Computed values

| Formula | Space group | Case | Theory | Remark | Result |
|---|---|---|---|---|---|
| Tl2U3O8(IO3)4 | P-1 | - | DFT (r2SCAN) | - | ΔE(VB1–VB2) 0.34 eV |
| Ca2Pt3 | Cmce | - | DFT (r2SCAN) | - | absorption cross section per unit volume of a small sphere in water from 400 to 700 nm 15 μm²/μm³; absorption cross section per unit volume of a small sphere in water from 700 to 1350 nm 4.9 μm²/μm³ |
| Nd3Sb5O12 | I-43m | 121Sb Mössbauer parameters | DFT (r2SCAN) | - | site-averaged isomer shift δ_IS (rel. to InSb) -2.89 mm/s |
| ZrTiMoO6 | Pc | - | r2SCAN+U | - | average volume per atom 11.6 Å3/atom |
| TlGaBr4 | P2_1/c | - | r2SCAN+rVV10 | - | theoretical bandgap energy 3.93 eV |
| K2MgSnO4 | I-4 | - | DFT (r2SCAN) | - | theoretical bandgap energy 3.40 eV |
| K3Mn2O8 | C2/m | - | r2SCAN+U | - | formation enthalpy -1.55 eV per atom |
| Zn3Co2Fe12O24 | Imm2 | - | r2SCAN+U | - | electron band mass 8.20 mₑ |
| Sc3TiGa12 | P4/mmm | - | DFT (r2SCAN) | - | average partial charge on scandium by Bader partitioning 1.39 e; average partial charge on titanium by Bader partitioning 1.19 e; average partial charge on gallium by Bader partitioning -0.45 e |
| Sc2NbRh5 | Pbam | - | DFT (r2SCAN) | - | formation enthalpy -0.76 eV per atom |
| RhPdZn2 | P4/mmm | - | DFT (r2SCAN) | metallic, and in good metals electrons carry most of the heat | electronic heat conductivity λ_e at 300 K by the Wiedemann–Franz–Lorenz law 190 W/m-K; K/G 2.36; speed of sound (longitudinal) 5.19 km/s; shear sound velocity 2.70 km/s; average acoustic velocity 3.02 km/s; Debye temperature T_D 378 K; theoretical minimum κ_L 1.0 W/m-K |
| K3LiPu2O9 | P-3m1 | - | DFT (r2SCAN) | - | electron effective mass in the ab plane 2.8 mₑ; m_e*[001] 36 mₑ |
| Sc3Ga4Al2 | C2/m | - | DFT (r2SCAN) | metallic, and in good metals electrons carry most of the heat | K/G 1.36; speed of sound (longitudinal) 6.04 km/s; shear sound velocity 3.68 km/s; average acoustic velocity 4.06 km/s; Debye temperature T_D 464 K; theoretical minimum κ_L 1.1 W/m-K |
| SrCaPtZn | Amm2 | - | DFT (r2SCAN) | - | avg. Bader vol. (Sr) 21.5 Å3; avg. Bader vol. (Ca) 16.3 Å3; avg. Bader vol. (Pt) 39.0 Å3; avg. Bader vol. (Zn) 29.1 Å3 |
| Mg2HfNbN4 | P2/m | - | DFT (r2SCAN) | - | DOS at the Fermi level (SOC included) 0.22 per eV per atom; cohesive energy with SOC 5.79 eV per atom |
| ThIBr | P3m1 | - | r2SCAN+rVV10 | - | avg. Bader vol. (Th) 26.7 Å3; avg. Bader vol. (I) 38.1 Å3; avg. Bader vol. (Br) 33.0 Å3 |
| AgMoCl4 | C2/c | - | r2SCAN+U+rVV10 | - | electron band mass 3.60 mₑ |
| AgCuCdSiS4 | I-4 | - | DFT (r2SCAN) | - | ΔE(VB1–VB2) 0.00 eV |
| K5Nb(CN)8 | I-4 | - | DFT (r2SCAN) | - | electron DOS effective mass 4.4 mₑ; conduction-band effective DOS at 300 K 2.3e+20 cm⁻³; gap to the next-higher conduction band 0.23 eV; effective hole mass 6.1 mₑ; density-of-states mass m_d* for holes 9.7 mₑ; 300 K effective density of valence-band states N_V 7.6e+20 cm⁻³ |
| BaSr2Al9 | R-3m | - | DFT (r2SCAN) | - | DOS at the Fermi level 0.46 per eV per atom |
| Cr2Rh5 | C2/c | - | DFT (r2SCAN) | - | Cr 3d contribution to N(E_F) in states per eV per Cr atom 0.95; Rh 4d contribution to N(E_F) in states per eV per Rh atom 1.03 |
| Zn2GaSbO6 | R3 | - | DFT (r2SCAN) | - | theoretical bandgap energy 2.25 eV |
| MnCr2RuO8 | Cmmm | - | r2SCAN+U | - | elastic constant C11 522 GPa; elastic constant C12 23.4 GPa; elastic constant C13 156 GPa; elastic constant C22 426 GPa; elastic constant C23 158 GPa; elastic constant C33 474 GPa |
| Ca2LaSe3 | P-3m1 | - | r2SCAN+rVV10 | - | elastic constant C11 106 GPa; elastic constant C12 30.5 GPa; elastic constant C13 43.1 GPa; elastic constant C33 96.4 GPa; elastic constant C44 50.5 GPa; elastic constant C14 17.4 GPa |
| SrRhCuSi2 | I-4m2 | - | DFT (r2SCAN) | - | ε_2^inter(3 eV) 8.5; ε_2^inter(5 eV) 6.2 |
| Ag3IrI2F6 | C2/m | - | DFT (r2SCAN) | - | formation enthalpy -1.19 eV per atom |
| AcSBr | P2_1/c | - | r2SCAN+rVV10 | - | electron effective mass along a direction 3° from [001] 0.49 mₑ; electron effective mass along b 1.0 mₑ; m_e* at 3° from the (100) plane normal 7.9 mₑ |
| La8In2Ga | Immm | - | DFT (r2SCAN) | - | average volume per atom 32.7 Å3/atom |
| TaOI2 | C2/m | - | r2SCAN+rVV10 | - | elastic constant C44 20.1 GPa; elastic constant C55 18.7 GPa; elastic constant C66 11.3 GPa; elastic constant C15 -3.2 GPa; elastic constant C25 0.0 GPa; elastic constant C35 -15.5 GPa |
| KCeAuSe3 | Cmcm | - | r2SCAN+rVV10 | - | theoretical minimum vertical band gap in the presence of SOC 0.63 eV |
| Cs2Ce2USe6 | C2/m | - | hybrid DFT (HSE06) | - | theoretical minimum direct band gap 2.66 eV |
| Ca3SiP4 | Pnma | - | DFT (r2SCAN) | - | ΔE(VB1–VB2) 0.00 eV |